DFT results

Compound, Symmetry, Method, Result, lab value
MgZr3Pd12, P4/mmm, r²SCAN, density 10.33 g/cm³; energy above competing phases -5 meV/atom; cohesive energy 5.03 eV/atom; states at Fermi level 0.27 per eV per atom, -
Mg2In2S5, P-3m1, r²SCAN, density 3.56 g/cm³; energy above competing phases 33 meV/atom; cohesive energy 3.70 eV/atom, -
Zr2CuSb3, P-4m2, r²SCAN, density 7.63 g/cm³; energy above competing phases 65 meV/atom; cohesive energy 4.35 eV/atom; states at Fermi level 0.45 per eV per atom, -
Hf6NiSb2, P-62m, r²SCAN, density 12.41 g/cm³; energy above competing phases -68 meV/atom; cohesive energy 5.92 eV/atom; states at Fermi level 0.54 per eV per atom, -
Au3TiTe4, P-43m, r²SCAN+rVV10, density 8.23 g/cm³; energy above competing phases 57 meV/atom; cohesive energy 3.55 eV/atom; states at Fermi level 0.62 per eV per atom, -
Ba3Ga3N5, C2/c, r²SCAN, density 5.99 g/cm³; energy above competing phases 8 meV/atom; cohesive energy 4.21 eV/atom, "density = 6.004 g/cm³ (monoclinic, calculated from X-ray cell)"
MgAg5Au4, P-1, r²SCAN, density 12.93 g/cm³; energy above competing phases 25 meV/atom; cohesive energy 3.14 eV/atom; states at Fermi level 0.26 per eV per atom, -
Li2MnSiS4, I-4, r²SCAN, density 2.33 g/cm³; energy above competing phases 6 meV/atom; cohesive energy 4.06 eV/atom, -
MnCr2Se2S2, F-43m, r²SCAN, density 4.53 g/cm³; energy above competing phases 11 meV/atom; cohesive energy 4.02 eV/atom, -
rock-salt LaP, -, r²SCAN, density 5.04 g/cm³; energy above competing phases -236 meV/atom; cohesive energy 5.49 eV/atom, "density = 5.157 g/cm³ (X-ray), cohesive energy = 1050 kJ/mol, or 5.441 eV per atom (heats of formation)"
NdRu3B2, P6/mmm, r²SCAN, density 9.68 g/cm³; energy above competing phases 39 meV/atom; states at Fermi level 0.60 per eV per atom, -
alpha-quartz BeF2, P3121, r²SCAN+U, density 2.40 g/cm³; energy above competing phases -2038 meV/atom, "BeF2 (amorphous, glass): density = 1.982 g/cm³"
zinc-blende MgSe, -, r²SCAN, density 3.26 g/cm³; cohesive energy 3.59 eV/atom, "MgSe (phase not stated): cohesive energy = 662 kJ/mol, or 3.43 eV per atom (heats of formation); MgSe (rock salt, Fm-3m): density = 4.2 g/cm³"
Zn2TlSb2, I4cm, r²SCAN, density 7.30 g/cm³; energy above competing phases 36 meV/atom; cohesive energy 2.06 eV/atom; states at Fermi level 0.503 per eV per atom, -
BiInO2, P21/m, r²SCAN+rVV10, density 8.86 g/cm³; energy above competing phases 144 meV/atom; cohesive energy 4.05 eV/atom; states at Fermi level 0.08 per eV per atom, -
ZnCo2S4, Fd-3m, r²SCAN+rVV10, density 4.75 g/cm³; energy above competing phases 3 meV/atom; cohesive energy 4.09 eV/atom, -